{"compound": "diamond cubic silicon", "system": "complex formed by an O interstitial and substitutional Au, spin magnetic moments of 0 and 1 μB in charge states +1 and 0, respectively", "method": "HSE", "remark": "such energies were too low in their lab check", "classical (Franck-Condon) emission energy for radiative electron capture at charge +1 [eV]": 0.75, "E_abs for electron photoemission to the conduction band from q = 0 (vertical) [eV]": 0.96, "vertical luminescence energy for valence-band hole capture, initial defect charge 0 [eV]": 0.18, "vertical optical transition energy for hole ionization at q = +1 [eV]": 0.39}
{"compound": "a-In–Ga–Zn–O with cation ratio In:Ga:Zn = 2:3:1", "system": "O atom (bonded to 2 Ga and 2 Zn at 1.91 to 2.13 Å), quenched structure 8, no defects", "method": "r2SCAN with semicore states", "remark": "such values missed their lab check; a learned potential made the glass", "oxygen-17 quadrupolar coupling C_Q [MHz]": 3.64}
{"compound": "nickel monosilicide", "space_group": "Pnma", "system": "interstitial B (B_{i}) diffusion", "method": "r²SCAN", "remark": "not checked against measurements; the barrier for three-dimensional diffusion is at rougher settings; one hop wasn't confirmed by a DFT saddle, so a barrier may be higher", "3D migration energy barrier Em without zero-point correction [eV]": 1.09, "ZPE-corrected migration barrier for 3D diffusion [eV]": 1.07}
{"compound": "gaseous BMe2(hfac)", "system": "name: (hexafluoroacetylacetonato)dimethylborane", "method": "ωB97M-V without VV10//ωB97X-D3(BJ)", "remark": "not checked against measurements", "electronic contribution to the mean static polarizability [Å3]": 16.7}
{"compound": "bixbyite indium(III) oxide", "space_group": "Ia-3", "system": "complex formed by an O vacancy defect and a Mg-on-In substitution, In site in a shell of 6 O, mean radius 2.19 Å, charge states +2 and +1 with net moments of 1 μB and 0 μB respectively, the +1 state being metastable", "method": "HISS", "remark": "the host also self-traps holes; from an extrapolated curve; such barriers missed their lab check, and real ones can be far lower", "classical h⁺ capture barrier (CCD curve crossing, q_initial = +1) [eV]": 0.09, "Marcus barrier height for hole trapping at the defect with charge +1 [eV]": 0.10}
{"compound": "amorphous In-Zn oxide (In:Zn = 1:5)", "system": "13 O atoms (those within 4 Å of the defect) at an O vacancy holding one H (charge +1; as H on metal; the missing O was bonded to 2 In and 1 Zn; nearest metals Zn at 2.0 Å, In at 2.1 Å, In at 2.5 Å, Zn at 2.8 Å and Zn at 3.2 Å)", "method": "r²SCAN", "remark": "not checked against measurements; a learned potential made the glass; without the cell's charged background, about 0.2 eV higher per unit of positive charge", "mean initial-state ΔEB(O 1s) relative to the same atoms with no defect [eV]": 0.16}
{"compound": "oxidation by aqueous HO2⁻ of the Si–H bond in silicon modeled as a Si(SiH3)3–H cluster", "system": "multi-step oxidation in 1 M etchant, no added explicit water molecules", "method": "r2SCAN-D4/SMD//B3LYP-D4", "remark": "this method missed its lab check; no saddle was found, so a constrained structure stands in for it; in ωB97M-V/SMD it lies below a neighboring minimum, so is no barrier from that side; with so few waters the separated reactants lie too high, so the etchant seems too reactive", "ΔG of TS1 for Si-O bond formation at 25 °C with respect to the separate reactants [kJ/mol]": 17.9}
{"compound": "O vacancy in the vicinity of the a-SiO2/a-Al2O3 interface", "system": "5.2 Å into the amorphous Al2O3 from interface 1, total charge 0, reaction: among the atoms of the O vacancy + H2, a step that breaks Al-O, Al-H, Al-H, Al-O, Al-H and Al-O and forms Al-O, Al-O, Al-O and Al-H", "method": "HSE", "remark": "one path at one site in one model; the products have a lower arrangement; the end differs between HSE06 and r2SCAN; not checked against measurements", "final-state energy relative to the isolated neutral site and gas-phase H2 [eV]": -1.05}
{"compound": "one Ar atom on free-standing graphene with a divacancy rebuilt as three pentagons and three heptagons", "method": "transition-state theory on RPBE-D3(0) on r2SCAN+rVV10 geometries", "remark": "not checked against measurements; bonds of the sheet break open; the path crosses beside the opening; rough, by a factor of ten or more; no tunnelling", "log10(k/s⁻¹) for crossing the permeation barrier, per pore, from the gas at 1 bar and 25 °C": -340.1, "log10(k/s⁻¹) for crossing the permeation barrier, per pore, from the gas at 1 bar and 400 °C": -147.7}
{"compound": "layered hexagonal (held flat) ZnO with Ca on 8.33% of the cation sites", "system": "clamped to the wurtzite phase's (0001) plane at +3% biaxial strain, one quasi-random Zn44Ca4O48 cell", "method": "r2SCAN+rVV10", "average Bader charge per Zn atom [e]": 1.30, "average Bader charge per Ca atom [e]": 1.52, "average Bader charge per O atom [e]": -1.32}
{"compound": "α-quartz SiO2(10-10) with a vicinal silanol density of 7.6 nm⁻²", "system": "band of the rock of CH3 bonded to Si (the highest in wavenumber of 3 such; 3 modes per cell) at the reacting site after the step O-H* + SiMe3(NMe2) → O-SiMe3* + HNMe2, in-plane cell area of 1.3 nm²", "method": "r2SCAN+rVV10", "remark": "such values missed their lab check in r2SCAN+rVV10; the product may have lower forms", "lowest harmonic frequency in the band [cm⁻¹]": 861, "highest harmonic normal-mode frequency within the band [cm⁻¹]": 869}
{"compound": "O vacancy near the interface of monoclinic ZrO2 with its (001) face on amorphous SiO2", "system": "depth 3.5 Å into m-ZrO2 measured from interface 2, 3 Zr neighbours", "method": "HISS", "remark": "one site in one model; shallow levels aren't counted; the defect moves or rebonds away from this site; a nearby site is lower; a lower state of another sort isn't counted", "lowest-energy charge state with the Fermi level at the valence-band maximum of monoclinic ZrO2 [e]": 2, "stable charge with the Fermi level at the CBM of monoclinic ZrO2 [e]": 0.00}
{"compound": "m-ZrO2(-111) fluorinated to 18.0 F per nm²", "system": "ligand transfer F* + TiCl4 → Cl* + TiFCl3, which hands Cl to a top Zr atom (originally bonded to 5 F and 3 O; already with 2 Cl in place of as many F), surface area of 1.33 nm² per cell", "method": "rev-vdW-DF2//r2SCAN+rVV10", "remark": "r2SCAN+rVV10 missed its lab check on barriers; a lower path may exist; other bonds change too; the ligand ends on another atom; the products lie above the transition state; the saddle covers only part of the step; the starting surface has a lower form; the surface is metastable, as it has a lower form", "max_(i<j) (Ej − Ei) along the reaction path, including desorption [eV]": 1.02}
{"compound": "Mo(110) with O occupying threefold hollows at half-monolayer coverage, (2×1)", "system": "band of the N-H stretch of NH bonded to two Mo and N (one mode per cell) at the reacting site after the step N2H4 → NHNH2* + H* (N2H4 dissociates at a bond to H), in-plane cell area of 1.1 nm²", "method": "GGA-PBEsol", "remark": "not checked against measurements; the product may have lower forms", "integrated IR absorption intensity per cell, polarised along the surface normal [km/mol]": 2.1}
{"compound": "fluorinated (001) surface of monoclinic HfO2 with a bridging F coverage of 7.6 nm⁻²", "system": "Cl atom (bonded to Al, and to Hf of the surface; one of 2 alike) of intact adsorbed AlCl3, at a coverage of 0.95/nm²", "method": "PBEsol ΔSCF on r2SCAN+rVV10 geometries", "remark": "not checked against measurements; one of several forms of this termination; the surface is metastable, as it has a lower form", "Cl 2p3/2 XPS chemical shift referenced to the Cl atom bonded to Al in the free AlCl3 molecule [eV]": -1.63}
{"compound": "α-Ga2O3 (R-3c) with Zr/(Zr+Ga) = 3.12% (1.3×10²¹ cm⁻³)", "system": "without spin-orbit coupling, periodic arrangement of neutral dopant atoms, undoped bulk r2SCAN cell dimensions", "method": "r²SCAN", "remark": "not checked against measurements", "free-electron count per dopant": 1}